Computed values

Task: estimate the HSE06 result for the S_{O}-Cuᵢ associate in monoclinic HfO₂ (charge +2, spin 1/2, on the O site with 3 Hf at a mean 2.08 Å, about C1 symmetry, nucleus: Cu with 3 O at 1.91 to 1.95 Å, 1 S at 2.25 Å and 2 Hf at 2.60 to 2.61 Å, part of the defect and with the most spin) (remark: transition-metal guests' couplings missed their lab check; much of the isotropic part may be the PAW potential's error; the orbital term is left out, and may be large).
Answer: smallest-magnitude principal value of the ⁶³Cu hyperfine tensor -105 MHz, principal value of A(⁶³Cu) with the second-largest magnitude -179 MHz, largest-magnitude principal ⁶³Cu HFCC -831 MHz and core spin-polarization contribution to A_iso(⁶³Cu) -170 MHz